Computed values

Calculations on monoclinic YLiO2 (T/K = 300) with r²SCAN yield a 50% thermal conductivity accumulation frequency of 72 cm-1 and a 90% thermal conductivity accumulation frequency of 207 cm-1.
With r²SCAN, we obtain for Ge-III (T/K = 600) a 50% thermal conductivity accumulation frequency of 41 cm-1 and a 90% thermal conductivity accumulation frequency of 87 cm-1.
With r²SCAN, we obtain for AlB2-type NbB2 (space group P6/mmm) (at 300 K) a 50% thermal conductivity accumulation frequency of 150 cm-1 and a 90% thermal conductivity accumulation frequency of 206 cm-1.
With r²SCAN+U, we obtain for MgNiCoF6 (space group P-31c) (at 300 K) a 50% thermal conductivity accumulation frequency of 77 cm-1 and a 90% thermal conductivity accumulation frequency of 199 cm-1.
With r²SCAN+U, we obtain for TaCoSr2O6 (space group Fm-3m) (T/K = 300) a 50% thermal conductivity accumulation frequency of 121 cm-1 and a 90% thermal conductivity accumulation frequency of 358 cm-1.
Calculations on Ga2Se2S (space group I41md) (at 600 K) with r²SCAN+rVV10 yield a 50% thermal conductivity accumulation frequency of 29 cm-1 and a 90% thermal conductivity accumulation frequency of 142 cm-1.
Calculations on LaHO (space group P4/nmm) (at 600 K) with r²SCAN yield a 50% thermal conductivity accumulation frequency of 58 cm-1 and a 90% thermal conductivity accumulation frequency of 115 cm-1.
With r²SCAN, we obtain for BeSiP2 (space group I-42d) (T/K = 300) a 50% thermal conductivity accumulation frequency of 84 cm-1 and a 90% thermal conductivity accumulation frequency of 203 cm-1.